Task: estimate the PET-OMat-S (machine-learned potential) result for AuSi2Sb2 in C2/c, #15 (remark: doubtful: it relaxed to a cell whose proportions differ from the given one's by over 8%).
Answer: shear modulus (Hill average) 19.44 GPa and Young's modulus (Hill average) 50.62 GPa

Task: estimate the PET-MAD-S 1.6 (machine-learned potential) result for Rb2LiRhF6 in P-3m1, #164.
Answer: shear modulus (Hill average) 11.14 GPa, Young's modulus (Hill average) 29.72 GPa, elastic constant C11 54.59 GPa, elastic constant C12 20.10 GPa, elastic constant C13 10.90 GPa and elastic constant C33 75.32 GPa

Task: estimate the revPBE result for Au4NBr in P-43m, #215.
Answer: shear modulus (Hill average) 2.89 GPa, Young's modulus (Hill average) 8.50 GPa, elastic constant C11 48.94 GPa, elastic constant C12 41.95 GPa and elastic constant C44 2.55 GPa

Task: estimate the PET-OMat-S (machine-learned potential) result for MnCo8Ni in P3m1, #156.
Answer: shear modulus (Hill average) 97.99 GPa, Young's modulus (Hill average) 235.7 GPa, elastic constant C11 281.5 GPa, elastic constant C12 84.64 GPa, elastic constant C13 40.39 GPa and elastic constant C33 295.2 GPa

Task: estimate the r²SCAN result for ordered In0.5Sc0.5N in Cm, #8.
Answer: shear modulus (Hill average) 48.39 GPa, Young's modulus (Hill average) 130.3 GPa, Poisson's ratio (Hill average) 0.347, longitudinal speed of sound in a polycrystal 6.286 km/s and transverse speed of sound in a polycrystal 3.043 km/s

Q: What does PBEsol give for ordered IrSi0.25Ge0.75 in R3, #146?
A: The shear modulus (Hill average) is 65.38 GPa, the Young's modulus (Hill average) is 179.8 GPa, the elastic constant C11 is 316.1 GPa, the elastic constant C12 is 195.0 GPa, the elastic constant C13 is 199.0 GPa and the elastic constant C33 is 337.1 GPa.

Task: estimate the SevenNet-l3i5 (machine-learned potential) result for cubic SrHfO3 in Pm-3m (at 12 GPa).
Answer: shear modulus (Hill average) 109.8 GPa, Young's modulus (Hill average) 281.2 GPa, elastic constant C11 435.3 GPa, elastic constant C12 103.7 GPa, elastic constant C44 82.79 GPa and Poisson's ratio (Hill average) 0.281
Experimentally, SrHfO3 (orthorhombic perovskite, Pnma) at ambient pressure has a shear modulus of 87.9 GPa (ceramic, 298 K, 91% dense, ultrasonic pulse-echo). Experimentally, SrHfO3 (perovskite, Pnma) at ambient pressure has a Young's modulus of 194 GPa.

Q: What does PET-MAD-S 1.6 (machine-learned potential) give for L21 NbRu2Al?
A: The shear modulus (Hill average) is 113.5 GPa, the Young's modulus (Hill average) is 288.8 GPa, the elastic constant C11 is 384.1 GPa, the elastic constant C12 is 124.5 GPa, the elastic constant C44 is 103.8 GPa and the Poisson's ratio (Hill average) is 0.272.